formula & space group & method & ΔE$_{f}$ [eV atom⁻¹] \\
\hline
Zn$_{6}$GeO$_{8}$ & Fm$\bar{3}$m & r²SCAN & -1.61 \\
Ti2MoRh & Fm-3m & r²SCAN & -0.54 \\
Na$_{7}$InS$_{3}$ & P4/nmm & r2SCAN+rVV10 & -1.06 \\
TlGa$_{2}$Cl$_{7}$ & C2 & r²SCAN & -1.35 \\
Na$_{5}$AgTe$_{3}$ & I$\bar{4}$m2 & r2SCAN+rVV10 & -0.92 \\
Li$_{2}$BaTe$_{2}$ & I4/mmm & r²SCAN & -1.53 \\
LiAgSn$_{2}$Te$_{3}$ & R3m & r²SCAN & -0.40 \\
LiGaO$_{2}$ (lithium metagallate) & Fd$\bar{3}$m & r²SCAN & -2.18 \\